First-principles data

Q: What does DFT-LDA give for cubic NiCuZnAl (F-43m)?
A: The formation energy is -0.35 eV per atom.

Q: What does PBEsol+D3(BJ) give for trigonal Ca3SeTe2 (P-3m1) (remark: doubtful: it includes the strain energy of another functional's geometry)?
A: The formation energy is -1.78 eV per atom.

Q: What does DFT-LDA give for rhombohedral LiGeF3 (R3m)?
A: The formation energy is -2.60 eV per atom.

Q: What does r2SCAN+SOC give for monoclinic Hf4NbMoC6 (C2/m)?
A: The formation energy is -0.89 eV per atom.

Q: What does r2SCAN meta-GGA give for tetragonal Ru4Ni2Al5Ga (I4/mmm)?
A: The formation energy is -0.67 eV per atom.

Q: What does HSE06 hybrid DFT give for rhombohedral SnHfO3 (R-3c) (remark: doubtful: it includes the strain energy of another functional's geometry)?
A: The formation energy is -2.43 eV per atom.

Q: What does r2SCAN+rVV10 give for rhombohedral Bi2In2STe5 (R3m)?
A: The formation energy is -0.34 eV per atom.

Task: estimate the MS-B86bl result for tetragonal Zr4TiNb3Ge4 (I-42m).
Answer: formation energy -0.77 eV per atom

Task: estimate the HSE06 hybrid DFT result for monoclinic Ge5S4Te (C2/m).
Answer: formation energy -0.09 eV per atom

Task: estimate the DFT (PBEsol) result for CoNiGe2Si2 (R-3m).
Answer: formation energy -0.38 eV per atom

Task: estimate the r2SCAN+D3(BJ) result for monoclinic PtNiTe4 (P2/m).
Answer: formation energy -0.33 eV per atom

Task: estimate the MACE-MPA-0 (machine-learned potential) result for orthorhombic Ru2CuAl (Pmmm).
Answer: formation energy -0.08 eV per atom

Task: estimate the SCAN result for cubic HfRuIrAl (F-43m) (remark: doubtful: it includes the strain energy of another functional's geometry).
Answer: formation energy -1.17 eV per atom

Task: estimate the SevenNet-0 (machine-learned potential) result for orthorhombic Al3BSb4 (Amm2).
Answer: formation energy 0.08 eV per atom

Q: What does optB88-vdW give for monoclinic Pb4SSe2Te (C2/m)?
A: The formation energy is -0.59 eV per atom.

Task: estimate the RPA@r2SCAN result for tetragonal Hf4TeSe3 (I4mm).
Answer: formation energy -1.03 eV per atom